Crystal & System & Theory & Binding energy from the valence band top [eV] \\
\hline
monoclinic ZnP$_2$ & Zn 2p3/2 & DFT-HSE06 & 1018.74 \\